Task: estimate the HSE06 hybrid DFT result for Bi2Sr2O5 in P2_1/m, #11.
Answer: lattice thermal conductivity along the most conductive direction at 300 K from the Boltzmann transport equation with HSE06 3.00 W/m-K

Q: What does r2SCAN meta-GGA give for Fe2Li in Fd-3m, #227?
A: The maximum on-site magnetic moment is 2.80 μB, the magnetisation μ_0M is 1.50 T, the absolute spin polarisation at the Fermi level is 67 % and the energy change from FM to the most stable non-FM ordering is 39 meV per magnetic atom.

Q: What does r2SCAN meta-GGA give for ordered In0.25Al0.75N in Cm, #8?
A: The r2SCAN-BTE phonon thermal conductivity at 300 K, maximised over all directions is 109.17 W/m-K and the r2SCAN gain in phonon thermal conductivity at 300 K with all elements monoisotopic is 0.49 %.

Task: estimate the HSE06 hybrid DFT result for SnCdGeAsP in Pm, #6.
Answer: total magnetic moment per atom 0.00 μB per atom

Q: What does the Boltzmann equation for a metal (on r²SCAN's electron-phonon coupling, with PBEsol's spin-orbit correction) give for InNbHfC in P-3m1, #164?
A: The electron MFP at 300 K (r²SCAN, incl. SOC correction if any) is 11.5 nm, the resistivity due to phonon scattering at 300 K, calculated with the r2SCAN functional and any correction for spin-orbit interaction is 36.98 μΩ-cm, the r2SCAN resistivity of a square wire of width 8 nm at 300 K, including any spin-orbit correction is 56.9 μΩ-cm, the r2SCAN Drude scattering time τ of electrons at 300 K, including any SOC correction is 20.7 fs, the ρ_max/ρ_min over crystal directions is 2.26 and the ρ_el-ph (T = 300 K, lowest-resistivity direction) is 30.10 μΩ-cm.

Task: estimate the r²SCAN with independent particles and r²SCANh's gap, at long wavelengths result for Nb2Ba2O7 in Cmcm, #63 (gap: own, wavelength: 589, thickness: 500).
Answer: static refractive index in the independent-particle approximation 2.14 and static birefringence Δn (IPA) 0.095

Task: estimate the HSE06 hybrid DFT result for VKTeO6 in P-31c, #163.
Answer: calculated direct band gap 3.21 eV and bandgap calculated with spin–orbit coupling (SOC) 3.03 eV

Q: What does r2SCAN meta-GGA give for WNa6P4 in P6_3mc, #186?
A: The K_0 is 32 GPa.

Task: estimate the r2SCAN meta-GGA result for WHfSi in Pnma, #62.
Answer: rigidity modulus 119 GPa and Young's modulus 301 GPa

Q: What does r²SCAN+rVV10 give for GeSb2Se4 in R3m, #160?
A: The mean atomic volume is 26.0 Å3/atom.

Q: What does Boltzmann equation in r²SCAN give for ordered Ga0.5Al0.5Sb in R3m, #160?
A: The Wigner coherence term as a fraction of the total lattice thermal conductivity at 300 K (r2SCAN, Boltzmann transport) is 0.12 %, the max-to-min anisotropy ratio of the phonon thermal conductivity at 300 K from r²SCAN BTE calculations is 1.09, the smallest principal value of the lattice thermal conductivity tensor at 300 K from the Boltzmann transport equation with r²SCAN is 38.71 W/m-K, the average frequency-normalised phonon broadening at 300 K at the r2SCAN level is 0.4 % and the BTE-calculated mean phonon thermal conductivity κ_ph at 300 K using the r²SCAN functional is 41.05 W/m-K.

Task: estimate the r²SCAN+rVV10 result for Ga11Ca3 in Immm, #71.
Answer: rigidity modulus 18 GPa and Young's modulus 49 GPa

Q: What does r2SCAN meta-GGA give for W2InCuO8 in C2/c, #15?
A: The ε_elec from r2SCAN is 7.68.

Q: What does HSE06 hybrid DFT give for CuVP2O8 in P-1, #2?
A: The HSE06 integrated intensity of the strongest infrared band is 2962 km/mol per formula unit, the volume-normalized sum of all IR mode intensities calculated with HSE06 is 105.84 km/mol per Å³, the fraction of the total IR intensity in the strongest line (HSE06) is 21 % and the HSE06 maximum zone-center phonon frequency without the non-analytical term correction is 1207 cm⁻¹.

Task: estimate the r2SCAN meta-GGA result for VCa5O6 in C2/m, #12 (remark: without scattering by spins).
Answer: κ_lat along the a axis at 300 K from the phonon Boltzmann equation in r2SCAN 17.66 W/m-K, r2SCAN lattice thermal conductivity κ_L in the b direction at 300 K from the phonon Boltzmann equation 16.68 W/m-K, lattice thermal conductivity κ_L in the c direction at 300 K from the phonon BTE with the r2SCAN functional 17.93 W/m-K, average LTC at 300 K excluding isotope scattering, from r2SCAN Boltzmann transport calculations 17.38 W/m-K and r2SCAN-BTE phonon thermal conductivity at 300 K, maximised over all directions 18.68 W/m-K

Q: What does r2SCAN meta-GGA give for Sr2Ga6O11 in Pnnm?
A: The density is 5.24 g/cc, the E_hull (compound itself excluded from the hull) is 0 meV/atom and the cohesive energy is 5.09 eV/atom.